Simulation summary

CrTiHfN3 (space group P3m1), neutral Cr vacancy, 24-atom cell by M06-SX (remark: not the ground state; doubtful) => net spin magnetic moment per cell 6 μB, largest atomic spin magnetic moment 2.757 μB
BeCd₃O₄ (space group Pmn2₁), Cu replacing Cd (Cu_{Cd}) (site 2 of 2), substituted fraction x = 1/12 by r²SCAN+D3(BJ)-ATM => net spin magnetic moment per cell 1 μB, largest atomic spin magnetic moment 0.661 μB
ZnVF5 (space group C2/c), neutral Zn interstitial, 28-atom cell by optB88-vdW => net spin magnetic moment per cell 10 μB, largest atomic spin magnetic moment 2.392 μB
YSc₃In₂N₆ (space group C2), neutral Sc vacancy (V_{Sc}) (site 3 of 3), supercell of 36 atoms by r²SCAN+rVV10 => net spin magnetic moment per cell 3 μB, largest atomic spin magnetic moment 0.314 μB